Calculated properties

[DFT-r2SCAN] (100)-oriented AlCoSi surface (P2₁/m), terminated by Si over Al: γ_surf = 1.36 J m-2
[DFT-r2SCAN] (10-11)-oriented D019 PtCo₃ surface, terminated by 2 Co over CoPt: γ_surf = 2.36 J m-2
[DFT-r2SCAN] SrZrGe2O7 (C2), (100) surface, ending in GeO over O: γ_surf = 1.35 J m-2
[DFT-r2SCAN] (110)-oriented ZnSrTeO₅ surface (C2/c), terminated by SrO over Zn: γ_surf = 0.85 J m-2
[DFT-r2SCAN] (100)-oriented Fe₄ScSi₂ surface (Pnnm), terminated by a half layer of Sc over Fe: γ_surf = 2.27 J m-2
[DFT-r2SCAN] (101)-oriented Pd₂YGe surface (Pnma), terminated by Y over Y and Pd₂Ge: γ_surf = 1.32 J m-2
[DFT-r2SCAN] (100)-oriented Sn₂Ni₂Sr surface (P4/nmm), terminated by Sn2Ni2Sr over Sn2Ni2Sr: γ_surf = 0.96 J m-2
[DFT-r2SCAN] ReB2-type WB2 (P63/mmc), (10-11) surface, ending in B over B and W: γ_surf = 3.50 J m-2
[DFT-r2SCAN] (001)-oriented Zn₂K₃F₇ surface (I4/mmm), terminated by F over K: γ_surf = 0.23 J m-2
[DFT-r2SCAN] (021)-oriented brookite TiO₂ surface, terminated by 2 O over Ti₂O: γ_surf = 0.97 J m-2; vs measured: TiO2 (brookite, Pbca): mean surface energy 1 J/m² (calorimetry)
[DFT-r2SCAN] (11-1)-oriented La₂O₄ surface (C2/m), terminated by O over O and La: γ_surf = 0.72 J m-2
[DFT-r2SCAN] (100)-oriented SnPdPt₂ surface (P4/mmm), terminated by a half layer of PtPd over PtSn: γ_surf = 1.92 J m-2
[DFT-r2SCAN] (11-20)-oriented Ba₃CoC₃N₃ surface (P6₃/m), terminated by N over Ba, CN and Ba: γ_surf = 0.57 J m-2
[DFT-r2SCAN] (001)-oriented BaOHBr surface (Pnma), terminated by Br over BaH: γ_surf = 0.26 J m-2
[r2SCAN+rVV10] (10-11)-oriented YbRbS₂ surface (R-3m), terminated by a half layer of Rb over S: γ_surf = 0.66 J m-2
[r2SCAN+U] (010)-oriented kotoite-type Ni₃B₂O₆ surface, terminated by O over a half layer of B, 2 O and 3 Ni: γ_surf = 1.59 J m-2
[r2SCAN+rVV10] Ag(NH3)Br (P21/m), (010) surface, ending in H over AgNHBr: γ_surf = 0.23 J m-2
[DFT-r2SCAN] (001)-oriented Sn₂Au₂Sr surface (P4/nmm), terminated by a half layer of Au over Sn: γ_surf = 0.85 J m-2
[r2SCAN+rVV10] (001)-oriented SnBaS₂ surface (P2₁/c), terminated by S over Sn: γ_surf = 0.51 J m-2
[DFT-r2SCAN] (001)-oriented CoW₂B₂ surface (Immm), terminated by a half layer of CoB₂ over W: γ_surf = 3.79 J m-2
[DFT-r2SCAN] (30-1)-oriented Ho₃PrS₆ surface (P2₁/m), terminated by S over 2 S: γ_surf = 0.68 J m-2
[DFT-r2SCAN] (010)-oriented Lu₂Si₂O₇ surface (P2₁/c), terminated by O over O and Lu: γ_surf = 1.24 J m-2
[DFT-r2SCAN] (100)-oriented tau-AlMn surface (P4/mmm), terminated by a half layer of Mn over Al: γ_surf = 1.91 J m-2
[DFT-r2SCAN] (100)-oriented CdCu₂Gd₂ surface (P4/mbm), terminated by Gd over Cu: γ_surf = 1.27 J m-2
[r2SCAN+rVV10] (010)-oriented VBa₂Se₄ surface (P2₁/m), terminated by Se over Ba₂VSe₂: γ_surf = 0.42 J m-2
[DFT-r2SCAN] TaVB3 (Cmcm), (010) surface, ending in V over B: γ_surf = 3.41 J m-2
[r2SCAN+U] (10-14)-oriented FeInB₂O₆ surface (R-3), terminated by O over O and FeInB₂O₂: γ_surf = 0.88 J m-2
[DFT-r2SCAN] Ce4NS3Cl3 (Cmc21), (010) surface, ending in S over 2 Cl: γ_surf = 0.32 J m-2
[DFT-r2SCAN] ZrPd5 (Cmmm), (110) surface, ending in half a plane of Pd over Pd, Pd and Zr: γ_surf = 1.95 J m-2
[DFT-r2SCAN] (11-20)-oriented Ba₇SnB₆O₁₈ surface (R-3), terminated by a half layer of Ba₂O₂ over Ba: γ_surf = 0.78 J m-2
[DFT-r2SCAN] (110)-oriented Bi₂GeO₅ surface (Cmc2₁), terminated by Bi over O and O: γ_surf = 0.74 J m-2
[DFT-r2SCAN] (100)-oriented Nb₃B₂ surface (P4/mbm), terminated by Nb over B: γ_surf = 3.30 J m-2